First-principles data

At the HSE level, BaAu<sub>2</sub>BAs [I4mm] (using the BaIr<sub>2</sub>BAs cell parameters) shows a density of states within about 0.2 eV of the Fermi level of 0.411 states/eV per atom.

According to SG4, AgAlTe<sub>2</sub> [P-4m2] has a calculated band gap of 0.61 eV. Measurements on AgAlTe2 (I-42d) find a band gap of 2.27 eV.

At the HSE12 level, V<sub>6</sub>AgNi [Pm-3] shows a density of states within about 0.2 eV of the Fermi level of 0.801 states/eV per atom.

At the r²SCAN level, SiGe2 [Imm2] shows a volume of 21.8 Å³ per atom.